First-principles data

Q: What does r²SCAN give for an O atom (bonded to 1 In and 3 Zn; 3.00 Å from the defect) at an O vacancy holding two H (charge 0; as two H on metals; the missing O was bonded to 1 In, 1 Ga and 2 Zn; nearest metals Ga at 1.8 Å, Zn at 2.0 Å, In at 2.2 Å, Zn at 2.3 Å and In at 3.6 Å) in amorphous InGaZnO4 (cooled at 270 K/ps) (remark: such values missed their lab check; a learned potential made the glass)?
A: The quadrupole coupling C_Q of ¹⁷O is 2.76 MHz and the field-gradient asymmetry η is 0.47.

Task: estimate the r²SCAN result for an O atom (bonded to 4 In; 3.21 Å from the defect) at interstitial H (charge +1; as a hydroxyl; nearest metals In at 2.8 Å, Ga at 2.9 Å, In at 2.9 Å, In at 3.1 Å and In at 3.1 Å) in non-crystalline In-Ga oxide of metal composition In:Ga = 3:1 (remark: such values missed their lab check; a learned potential made the glass; includes a lasting rearrangement of the glass).
Answer: quadrupole coupling C_Q of ¹⁷O -2.29 MHz and field-gradient asymmetry η 0.48

Task: estimate the r²SCAN result for an O atom (bonded to 2 In and 2 Zn; 2.76 Å from the defect) at an O vacancy holding two H (charge +2; as one H on metal and a hydroxyl; the missing O was bonded to 1 In, 1 Ga and 1 Zn; nearest metals Zn at 1.7 Å, Ga at 2.0 Å, In at 2.8 Å, Zn at 3.3 Å and Zn at 3.3 Å) in amorphous In-Ga-Zn-O (In:Ga:Zn = 5:1:6) (remark: such values missed their lab check; a learned potential made the glass).
Answer: quadrupole coupling C_Q of ¹⁷O 1.99 MHz and field-gradient asymmetry η 0.69

Task: estimate the LAK on r²SCAN geometries result for an O atom (bonded to 3 Ga at 1.86 to 2.00 Å) in non-crystalline Ga-Zn oxide of metal composition Ga:Zn = 5:1 (no defects, quench #2) (remark: such values missed their lab check; a learned potential made the glass).
Answer: quadrupole coupling C_Q of ¹⁷O 3.94 MHz

Task: estimate the HSE06 on r²SCAN geometries result for an O atom (bonded to 1 In and 2 Ga; 3.77 Å from the defect) at interstitial H (charge -1; as H on metal; nearest metals Zn at 1.7 Å, Zn at 1.7 Å, In at 2.7 Å, In at 3.2 Å and Zn at 3.4 Å) in amorphous In-Ga-Zn oxide (In:Ga:Zn = 2:1:2) (remark: such values missed their lab check; a learned potential made the glass; usually not the lowest form at this charge).
Answer: quadrupole coupling C_Q of ¹⁷O 3.74 MHz

Task: estimate the HSE06 on r²SCAN geometries result for an O atom (bonded to 3 Ga; 3.36 Å from the defect) at interstitial H (charge -1; as H on metal; nearest metals Ga at 1.7 Å, In at 2.0 Å, Ga at 3.1 Å, Ga at 3.2 Å and Ga at 3.2 Å) in non-crystalline In-Ga oxide of metal composition In:Ga = 1:5 (remark: such values missed their lab check; a learned potential made the glass; usually not the lowest form at this charge; includes a lasting rearrangement of the glass).
Answer: quadrupole coupling C_Q of ¹⁷O 4.78 MHz

Q: What does HSE06 on r²SCAN geometries give for an O atom (bonded to 1 In, 1 Ga and 1 Zn; 3.16 Å from the defect) at interstitial H (charge -1; as H on metal; nearest metals Ga at 1.6 Å, Ga at 2.5 Å, Zn at 2.8 Å, Zn at 2.9 Å and Zn at 3.4 Å) in amorphous In-Ga-Zn oxide (In:Ga:Zn = 1:3:2) (remark: such values missed their lab check; a learned potential made the glass; usually not the lowest form at this charge; includes a lasting rearrangement of the glass)?
A: The quadrupole coupling C_Q of ¹⁷O is 5.95 MHz.

Q: What does r²SCAN give for an O atom (bonded to 2 In and 2 Zn; 2.85 Å from the defect) at interstitial H (charge +1; as a hydroxyl; nearest metals Zn at 2.2 Å, Zn at 2.3 Å, In at 2.4 Å, Zn at 2.8 Å and In at 2.9 Å) in amorphous In-Zn oxide (In:Zn = 1:1) (remark: such values missed their lab check; a learned potential made the glass; the sign means little, as η is near 1)?
A: The quadrupole coupling C_Q of ¹⁷O is -1.17 MHz and the field-gradient asymmetry η is 0.96.